Calculations on CHCCHC(C)CHC adsorbed on Ru(10-11) with optB88-vdW//rev-vdW-DF2 (remark: the same calculation in rev-vdW-DF2 missed its lab check) yield an E_f (vs. CH4(g), H2(g)) of 6.56 eV. With optB88-vdW//rev-vdW-DF2, we obtain for further C atom added to Ir(111) with an existing C coverage of 3.9 atoms nm⁻² (lateral cell area: 1.03 nm²) (remark: the same calculation in rev-vdW-DF2 missed its lab check on clean surfaces; the search may have missed a lower arrangement of the layer) an E_f (vs. CH4(g), H2(g)) of 2.22 eV and an adsorption energy relative to that on the clean surface (positive = destabilized) of 0.77 eV.